Compound & Case & Theory & Remark & Result \\
\hline
gaseous Ir(OMe)3⁻ & doublet, anion of: trimethoxoiridium & ωB97X-D3(BJ) & - & minimum center–ligand bond length r(Ir–O) 1.959 Å; maximum Ir–O distance (central atom to ligand) 1.969 Å; narrowest O–Ir–O angle 96 °; largest O–Ir–O bond angle 168 ° \\
gaseous Ir(hfac)(CO) & name: carbonyl(hexafluoroacetylacetonato)iridium & ωB97X-D3(BJ) & - & minimum center–ligand bond length r(Ir–O) 1.949 Å; maximum Ir–O distance (central atom to ligand) 2.021 Å; distance from the iridium centre to a ligand carbon atom 1.843 Å; narrowest C–Ir–O angle 91 °; largest C–Ir–O bond angle 176 °; angle subtended at Ir by two O atoms 94 ° \\
gaseous Ir(thd)⁻ & doublet, anion of: (2,2,6,6-tetramethyl-3,5-heptanedionato)iridium & ωB97X-D3(BJ) & a ground state's spin is unsure & minimum center–ligand bond length r(Ir–O) 1.977 Å; maximum Ir–O distance (central atom to ligand) 2.182 Å; angle subtended at Ir by two O atoms 96 ° \\
gaseous Ir(acac)(CO) & name: (acetylacetonato)(carbonyl)iridium & ωB97X-D3(BJ) & - & minimum center–ligand bond length r(Ir–O) 1.952 Å; maximum Ir–O distance (central atom to ligand) 2.015 Å; distance from the iridium centre to a ligand carbon atom 1.833 Å; narrowest C–Ir–O angle 90 °; largest C–Ir–O bond angle 175 °; angle subtended at Ir by two O atoms 94 ° \\
gaseous IrO2F⁺ & doublet, cation of: fluorodioxoiridium & ωB97X-D3(BJ) & - & minimum center–ligand bond length r(Ir–O) 1.637 Å; maximum Ir–O distance (central atom to ligand) 1.663 Å; d(Ir–F) 1.799 Å; narrowest F–Ir–O angle 115 °; largest F–Ir–O bond angle 125 °; angle subtended at Ir by two O atoms 121 ° \\
gaseous Ir(hfac)(CO)⁺ & doublet, cation of: carbonyl(hexafluoroacetylacetonato)iridium & ωB97X-D3(BJ) & - & minimum center–ligand bond length r(Ir–O) 1.945 Å; maximum Ir–O distance (central atom to ligand) 1.985 Å; distance from the iridium centre to a ligand carbon atom 1.937 Å; narrowest C–Ir–O angle 89 °; largest C–Ir–O bond angle 177 °; angle subtended at Ir by two O atoms 94 ° \\
gaseous IrO(OH)⁻ & doublet, anion of: hydroxooxoiridium & ωB97X-D3(BJ) & - & minimum center–ligand bond length r(Ir–O) 1.715 Å; maximum Ir–O distance (central atom to ligand) 1.920 Å; angle subtended at Ir by two O atoms 171 ° \\
gaseous IrO3 & name: iridium trioxide & ωB97X-D3(BJ) & - & minimum center–ligand bond length r(Ir–O) 1.677 Å; maximum Ir–O distance (central atom to ligand) 1.710 Å; narrowest O–Ir–O angle 111 °; largest O–Ir–O bond angle 125 ° \\